rev-vdW-DF2//r²SCAN+rVV10 predicts that the etch step (*Si)2(*SiCl)CCl + HCl(g) → (*Si)(*SiCl)CHCl + *SiCl (HCl breaking the C-Si back bond; C in place of the reacting Si atom) on chlorine-passivated Si(100)-2×1 surface with one chlorine atom on each dimer atom (1.18 nm² cell) (remark: r2SCAN+rVV10 missed its lab check on barriers; a higher saddle may lie on the way) has an activation energy Ea with respect to the adsorbed reactant state of 1.80 eV, a relative TS energy (separated reactants = 0) of 1.64 eV, a reverse activation energy of 1.80 eV and an overall energy barrier (largest rise from any state to a later one) of 1.80 eV.
HSE06-D3(BJ)//r²SCAN+rVV10 predicts that the reaction MoOCl4 → MoOCl4* (with its Mo=O added across a bond of the surface's Si, which opens) on amorphous SiO2 with 4.1 Si-CH3 per nm² (1.45 nm² cell) (remark: r2SCAN+rVV10 missed its lab check on barriers; an unconfirmed saddle; may include the release of crowding strain; one patch of a glass that a learned potential made; the slab may have a lower form) has a reaction barrier from the adsorbed state of 1.45 eV and an ETS − E(separated reactants) of 0.62 eV.
r²SCAN+rVV10 predicts that the reaction AsH3 → AsH2* + H* on Si0.5Ge0.5(100)-(2×1), with one Cl on each dimer atom (1.22 nm² cell) (remark: this method missed its lab check on barriers; one random arrangement of the alloy) has a reaction barrier from the adsorbed state of 1.59 eV and an ETS − E(separated reactants) of 1.44 eV.
rev-vdW-DF2//r²SCAN+rVV10 predicts that the reaction RuCp2 → C10H9Ru* + H* (by C-H scission, with the H going to the surface's N; RuCp2 = bis(cyclopentadienyl)ruthenium) on TiN(100) (clean surface) (1.16 nm² cell) (remark: r2SCAN+rVV10 missed its lab check on barriers) has a reaction barrier from the adsorbed state of 1.03 eV and an ETS − E(separated reactants) of 0.42 eV.
HSE06-D3(BJ)//r²SCAN+rVV10 predicts that the ligand transfer F* + SiCl3(CH3) → Cl* + SiFCl2(CH3), which hands Cl to a top Al atom (originally bonded to 3 O and 3 F) on F-terminated α-Al2O3(0001) (15.3 F/nm²) (1.37 nm² cell) (remark: r2SCAN+rVV10 missed its lab check on barriers; a higher saddle may lie on the way; a surface atom is also pulled from its site) has an energy barrier from the adsorbed state of 3.12 eV, a transition-state energy vs. reactants at infinite separation of 2.67 eV, a reverse reaction barrier with the products still adsorbed of 1.05 eV and an overall barrier including desorption (largest rise from any state to a later one) of 3.12 eV.
r²SCAN+rVV10 gives the etch step (*N)2(*NH)SiF + COF2(g) → (*N)2SiF2 + *NH(COF) (COF2 breaking the Si-N back bond (to *NH)) on β-Si3N4(0001) surface with 6.0 NH2 and 6.0 NH groups per nm² (1.50 nm² cell) (remark: this method missed its lab check on barriers) an energy barrier from the adsorbed state of 2.44 eV, a transition-state energy vs. reactants at infinite separation of 2.07 eV, a reverse activation energy of 0.53 eV and an overall barrier (largest rise from any state to a later one) of 2.44 eV.
HSE06-D3(BJ)//r²SCAN+rVV10 gives the reaction Hf(NMe2)4 → Hf(NMe2)3* + NMe2* (dissociative adsorption) on non-crystalline HfO2 with an adsorbate-free surface (1.19 nm² cell) (remark: r2SCAN+rVV10 missed its lab check on barriers; a higher saddle may lie on the way; one patch of a glass that a learned potential made; the saddle covers only a later part of the step; the saddle may be that of another motion) an activation barrier (from the start of the path) of 0.92 eV, a relative energy of the TS (separated reactants = 0) of -3.16 eV and a reverse activation energy of 0.17 eV.
r²SCAN+rVV10 predicts that the reaction Ru(chd)(CO)3 → Ru(chd)(CO)2* + CO* (Ru(chd)(CO)3 = tricarbonyl(1,3-cyclohexadiene)ruthenium) on bare Cu(111) surface (0.88 nm² cell) (remark: this method missed its lab check on barriers; a lower, reacted state exists) has a reaction barrier from the adsorbed state of 0.12 eV.